First-principles data

crystal & system & functional & remark & log10(reaction probability per collision from the gas) at 300 °C, site blocking by the layer ignored \\
\hline
BH₃* → BH₂* + H* on Mo(110) precovered with 7.1 F/nm² & periodic surface cell of 1.12 square nanometres & harmonic transition-state theory on optB88-vdW//rev-vdW-DF2 & the same calculation in rev-vdW-DF2 missed its lab check on clean surfaces' barriers; the layer rearranges into a higher form than its reference, and a lower one may exist; any barrier to entering the layer is left out & 0.0 \\
the reaction HCOOH* → HCO* + OH* on Ru(0001) precovered with 1.3 (EtCp) per nm² & 1.59 nm² cell & harmonic transition-state theory on RPBE//rev-vdW-DF2 & any barrier to entering the layer is left out & -8.7 \\